{"compound": "Cd6TeSe5", "space_group": "Cm", "method": "bond-order (force field)", "bulk modulus K [GPa]": 49}
{"compound": "ordered Mg₀.₅Cd₀.₅Be₂Te₃", "space_group": "No. 156", "method": "r2SCAN", "remark": "without LO-TO splitting", "highest-frequency Γ mode without LO–TO splitting [cm^-1]": 493}
{"compound": "Hf₂Ta₃VC₄", "space_group": "No. 5", "method": "PBEsol", "remark": "doubtful: it relaxed to a cell whose proportions differ from the given one's by over 8%", "calculated electronic band gap [eV]": 0.00}
{"compound": "MgAu₂Sn", "space_group": "No. 6", "method": "PBEsol", "DOS within ~0.2 eV of E_F [states/eV per atom]": 0.334, "average band velocity magnitude at E_F [10⁵ m/s]": 8.508, "G_VRH [GPa]": 22.78, "E_Hill [GPa]": 62.84, "direction-averaged ω_p [eV]": 6.757, "orientationally averaged ρλ figure of merit [10⁻¹⁶ Ω m²]": 11.44}